First-principles data

TaW3S2Se6 (space group P-6m2, no. 187); HSE06+D3(BJ); calculated Eg 0.00 eV
trinickel tetrasulfide (space group R-3m, no. 166); DFT (LDA); near-Fermi-level density of states (DOS, window half-width ≈ 0.2 eV) 0.422 states/eV per atom
m-lanthanum niobate, shear strain of +0.75% between the [100] and [010] directions; DFT-PBEsol (remark: doubtful); directional harmonic mean hole mass ⟨1/mh*⟩⁻¹ 1.911 mₑ
Na2ZnSnSe4 (space group Fmm2, no. 42); DFT-HSE06; heat of formation -0.82 eV atom⁻¹
BaSrSbI (space group R3m, no. 160); DFT-r2SCAN; K0 23 GPa
BaSrHg2Sb2 (space group P-3m1), at 6 GPa; LAK; near-Fermi-level density of states (DOS, window half-width ≈ 0.2 eV) 0.291 states/eV per atom
Ba2CoAuN (space group P4/mmm, no. 123); DFT (LDA); near-Fermi-level density of states (DOS, window half-width ≈ 0.2 eV) 0.481 states/eV per atom
CdHg3S4 (space group R3m, no. 160); PBE0; calculated minimum vertical band gap 1.212 eV
BiVCl6 (space group R-3, no. 148); DFT-r2SCAN; crystallographic density Dx 3.912 g/cm3; ⟨dNN⟩ 2.432 Å; lattice parameter along the a axis 6.333 Å; c 17.33 Å; average Cl-site bond length (first coordination sphere) 2.388 Å
MgTiIrGa (space group F-43m, no. 216); PET-OMAD-S (machine-learned potential); shear modulus (VRH average) 44.59 GPa; Hill-averaged Young's modulus 121.7 GPa; C11 167.6 GPa; C12 141.7 GPa; C44 95.22 GPa; Poisson's ratio from the Hill-averaged bulk and shear moduli 0.365
FePtPd3Mn3 (space group Pmm2); SevenNet-0 (machine-learned potential) (remark: not the ground state; without LO-TO splitting); highest Γ-point phonon frequency 224 cm⁻¹
NOIF4 (space group I4cm), at 1 GPa; HSE06+D3; CBM effective mass 2.74 mₑ
Cu5Fe (space group Cmmm); EV93; near-Fermi-level density of states (DOS, window half-width ≈ 0.2 eV) 0.676 states/eV per atom; spin polarization around the Fermi energy -56.66 %; largest local spin magnetic moment μ_spin 2.825 μB
FeCo7 (space group Fmmm, no. 69); PET-OMat-S (machine-learned potential); lowest ω_opt(Γ) (< 0 if imaginary) 132.5 cm⁻¹
cobalt(II) telluride (space group P4/nmm, no. 129); rVV10; lattice parameter along the a axis 3.779 Å; c 6.120 Å; crystallographic density Dx 7.086 g/cm3; ⟨dNN⟩ 2.505 Å; vs lab value: CoTe (B8, P63/mmc): density 8.77 g/cm³
Pb3Ge5Se2Te6 (space group Cm, no. 8); PET-OMat-S (machine-learned potential); lowest ω_opt(Γ) (< 0 if imaginary) 20.46 cm⁻¹